Calculated properties

HISS run on Si•(Si₂O) dangling bond near the SiO2/Si0.75Ge0.25(001) interface with the Si0.75Ge0.25 held to the Si in-plane lattice, 0.7 Å into the Si0.75Ge0.25 from interface 2, total charge +1, reaction: Si-H → bare Si + H in a nearby bond (remark: one path at one site in one model; the same calculation in HSE06 missed its lab check) finished: energy of the transition state relative to the neutral passivated site alone and a hole at the valence edge of Si0.75Ge0.25 = 2.60 eV, energy of the final state relative to the neutral passivated site alone and a hole at the valence edge of Si0.75Ge0.25 = 1.74 eV